DFT results

crystal  symmetry  system  method  remark  surface energy σ [J/m^2]
NaGdAg8Cd2Sn4Se8S8  C2  (021) surface  r2SCAN+rVV10  -  0.50
orthorhombic Hf-Zr-Ag-Hg compound Hf2Zr4AgHg(210) surface  Pmmm  -  r2SCAN+rVV10  -  2.07
monoclinic nickel platinum germanide (Ni3PtGe4)  Pm  (001) slab, NSP calculation  DFT (r2SCAN)  -  1.40
trigonal tungsten sulfide selenide (WSeS)  P-3m1  (0001) slab  r2SCAN+D4  -  0.17
hexagonal iron vanadium nitride (FeV3N4)  P6_3/mmc  (10-14) slab  DFT (r2SCAN)  -  2.67
orthorhombic thallium indium chloride (TlInCl2)  Amm2  (001) slab  r2SCAN+rVV10  may be polar  0.28
cubic promethium tin oxide (Pm2Sn2O7)  Fd-3m  (111) slab  r2SCAN+rVV10  -  1.62
tetragonal vanadia (V2O5)  P4/nmm  (001) slab  DFT (r2SCAN)  -  0.14